Simulation summary

Al13C2 (R-3m) / HISS / calculated band gap 0.00 eV